When an Ar(100)/orthorhombic CsPbBr3(010) stack is calculated with r²SCAN+rVV10 with HSE06 band edges, the valence offset (film less substrate) is -5.08 eV and the conduction offset (film less substrate) is 3.66 eV. When a hexagonal GaN(10-10)/4H SiC(10-10) stack is calculated with r²SCAN+rVV10 with HSE06 band edges, the valence offset (film less substrate) is -0.648 eV and the conduction offset (film less substrate) is -0.590 eV.